{"formula": "orthorhombic zinc silicon nitride", "sg": "Pna2_1, #33", "case": "-2% uniaxial strain parallel to [010]", "xc": "CHGNet 0.3.0 (machine-learned potential)", "mean atomic volume [Å^3/atom]": 10.5}
{"formula": "laffittite (AgHgAsS3)", "xc": "PW91", "remark": "doubtful: it includes the strain energy of another functional's geometry", "heat of formation [eV/atom]": -0.15}
{"formula": "Ni2SiO4", "sg": "Fd-3m", "case": "spins alternating (001) planes", "xc": "GGA-PBEsol", "crystal density [g/cm^3]": 5.389, "mean nearest-neighbour distance [Å]": 1.774, "experiment": "Ni2SiO4 (spinel, Fd-3m): density = 5.35 g/cm³"}
{"formula": "MoRu2Al", "sg": "Fm-3m", "case": "on the lattice of MoCo2Al", "xc": "PET-OMat-S (machine-learned potential)", "Voigt–Reuss–Hill shear modulus [GPa]": 121.8, "E_VRH [GPa]": 332.0, "c11 [GPa]": 517.2, "c12 [GPa]": 346.8, "c44 [GPa]": 154.8, "Poisson's ratio (Voigt–Reuss–Hill average)": 0.363}
{"formula": "WMoS2Se2", "sg": "P-6m2", "case": "+1% biaxial strain in the (0001) plane", "xc": "GFN1-xTB (tight binding)", "strain energy [meV atom⁻¹]": 2.159, "mean in-plane normal stress in the tension-positive convention [GPa]": 1.870}
{"formula": "Hf2Si3C5", "sg": "R3m", "xc": "GGA-PBEsol", "heat of formation [eV/atom]": -0.11}
{"formula": "defect chalcopyrite cadmium indium telluride", "case": "+1.6% uniaxial strain parallel to [001]", "xc": "GGA-PBE", "directionally averaged hole effective mass (harmonic mean) [m₀]": 0.182}
{"formula": "InAl2Sb3", "sg": "P3m1", "xc": "PET-MAD-S 1.6 (machine-learned potential)", "mean atomic volume [Å^3/atom]": 31.2}
{"formula": "ScNbB4", "sg": "P6/mmm, #191", "xc": "WC", "computed band gap Eg [eV]": 0.00}
{"formula": "CoNi2Si6", "sg": "Immm, #71", "xc": "GGA-PBEsol", "electronic density of states near the Fermi level (within about 0.2 eV) [states/eV per atom]": 0.145}
{"formula": "ordered MoSe0.75Te1.25", "sg": "Pm, #6", "xc": "PBE+D2", "remark": "doubtful: it includes the strain energy of another functional's geometry", "heat of formation [eV/atom]": -0.37}
{"formula": "TiSiC2", "sg": "P6_3mc, #186", "xc": "GGA-PBEsol", "directionally averaged hole effective mass (harmonic mean) [m₀]": 0.545}